First-principles data

Crystal & Space group & System & Method & Remark & Result \\
\hline
Ti$_3$O$_5$(SeO$_3$) & P1 & holes & HSE06 + SOC & - & absolute Seebeck coefficient S(T = 900 K) at doping level N = 1e+18 cm⁻³ 785 μV K⁻¹; absolute Seebeck coefficient S(T = 900 K) at doping level N = 1e+19 cm⁻³ 586 μV K⁻¹; absolute Seebeck coefficient S(T = 900 K) at doping level N = 1e+20 cm⁻³ 388 μV K⁻¹; absolute Seebeck coefficient S(T = 900 K) at doping level N = 1e+21 cm⁻³ 187 μV K⁻¹ \\
AlV$_3$O$_9$ & C2/c & n-type carriers & HSE06 + SOC & The electrons are so heavy that they may hop rather than move in bands, which the calculation assumes & absolute Seebeck coefficient S(T = 900 K) at doping level N = 1e+18 cm⁻³ -783 μV K⁻¹; absolute Seebeck coefficient S(T = 900 K) at doping level N = 1e+19 cm⁻³ -585 μV K⁻¹; absolute Seebeck coefficient S(T = 900 K) at doping level N = 1e+20 cm⁻³ -386 μV K⁻¹; absolute Seebeck coefficient S(T = 900 K) at doping level N = 1e+21 cm⁻³ -188 μV K⁻¹ \\
SrZnSn & P6$_3$/mmc & holes & r²SCAN + SOC & The undoped crystal's own electrons and holes change the coefficient by 10 μV/K or more up to 10²⁰ per cm³ at 300 K, up to 10²⁰ at 600 K and up to 10²⁰ at 900 K, and the second set's often at heavier doping and lower temperature too. Those values, of which some even have their sign reversed, hang on the overlap, and on giving electrons and holes the same relaxation time. r2SCAN can close a real gap. HSE06 gives these bands no gap & absolute Seebeck coefficient S(T = 900 K) at doping level N = 1e+18 cm⁻³ -20 μV K⁻¹; absolute Seebeck coefficient S(T = 900 K) at doping level N = 1e+19 cm⁻³ -19 μV K⁻¹; absolute Seebeck coefficient S(T = 900 K) at doping level N = 1e+20 cm⁻³ -5 μV K⁻¹; absolute Seebeck coefficient S(T = 900 K) at doping level N = 1e+21 cm⁻³ 43 μV K⁻¹ \\
PbFCl-type lanthanum fluoride sulfide & - & holes & r²SCAN + SOC & - & absolute Seebeck coefficient S(T = 900 K) at doping level N = 1e+18 cm⁻³ 768 μV K⁻¹; absolute Seebeck coefficient S(T = 900 K) at doping level N = 1e+19 cm⁻³ 570 μV K⁻¹; absolute Seebeck coefficient S(T = 900 K) at doping level N = 1e+20 cm⁻³ 374 μV K⁻¹; absolute Seebeck coefficient S(T = 900 K) at doping level N = 1e+21 cm⁻³ 196 μV K⁻¹ \\
InAsS$_4$ & I$\bar{4}$ & n-type carriers & HSE06 + SOC & - & absolute Seebeck coefficient S(T = 900 K) at doping level N = 1e+18 cm⁻³ -624 μV K⁻¹; absolute Seebeck coefficient S(T = 900 K) at doping level N = 1e+19 cm⁻³ -426 μV K⁻¹; absolute Seebeck coefficient S(T = 900 K) at doping level N = 1e+20 cm⁻³ -238 μV K⁻¹; absolute Seebeck coefficient S(T = 900 K) at doping level N = 1e+21 cm⁻³ -107 μV K⁻¹ \\
Ca$_2$ZnSb$_2$ & Cmc2$_1$ & holes & r²SCAN + SOC & The undoped crystal's own electrons and holes change the coefficient by 10 μV/K or more up to 10¹⁸ per cm³ at 600 K and up to 10¹⁹ at 900 K, and the second set's often at heavier doping and lower temperature too. Those values, of which some even have their sign reversed, hang on the gap, and on giving electrons and holes the same relaxation time. r2SCAN usually makes a gap too narrow. HSE06 gives these bands a gap of 0.49 eV & absolute Seebeck coefficient S(T = 900 K) at doping level N = 1e+18 cm⁻³ -10 μV K⁻¹; absolute Seebeck coefficient S(T = 900 K) at doping level N = 1e+19 cm⁻³ 194 μV K⁻¹; absolute Seebeck coefficient S(T = 900 K) at doping level N = 1e+20 cm⁻³ 171 μV K⁻¹ \\
MgTiNi$_2$Sb$_2$ & I$\bar{4}$2d & holes & HSE06 + SOC & - & absolute Seebeck coefficient S(T = 900 K) at doping level N = 1e+18 cm⁻³ 97 μV K⁻¹; absolute Seebeck coefficient S(T = 900 K) at doping level N = 1e+19 cm⁻³ 298 μV K⁻¹; absolute Seebeck coefficient S(T = 900 K) at doping level N = 1e+20 cm⁻³ 290 μV K⁻¹; absolute Seebeck coefficient S(T = 900 K) at doping level N = 1e+21 cm⁻³ 141 μV K⁻¹ \\
sillenite-type Bi$_{12}$GeO$_{20}$ & - & holes & r²SCAN + SOC & - & absolute Seebeck coefficient S(T = 900 K) at doping level N = 1e+18 cm⁻³ 770 μV K⁻¹; absolute Seebeck coefficient S(T = 900 K) at doping level N = 1e+19 cm⁻³ 571 μV K⁻¹; absolute Seebeck coefficient S(T = 900 K) at doping level N = 1e+20 cm⁻³ 374 μV K⁻¹; absolute Seebeck coefficient S(T = 900 K) at doping level N = 1e+21 cm⁻³ 183 μV K⁻¹ \\